Simulation summary

- Ir(C2H4)(CO)3 adsorbed on Ir(111): rev-vdW-DF2 (remark: a ligand is bound by another atom than usual; some starts fell apart, so it may be short-lived) net Bader charge on the adsorbate -0.43 e, work function change on adsorption (one adsorbate per 1.03 nm²) -0.28 eV, highest harmonic wavenumber of the adsorbate 3137 cm-1
- amorphous mixed oxide of indium, gallium and zinc in the atomic proportions 3:1:2, Ga atom (bonded to 5 O; to 4 O without the defect; 3.05 Å from the defect) at an O vacancy holding one H (charge +1; as H on metal; the missing O was bonded to 2 In, 1 Ga and 1 Zn; nearest metals In at 2.0 Å, In at 2.2 Å, Ga at 2.3 Å, Zn at 2.9 Å and Ga at 3.3 Å): LAK on r2SCAN geometries (remark: such values missed their lab check; a learned potential made the glass) quadrupole coupling C_Q of ⁷¹Ga 23.1 MHz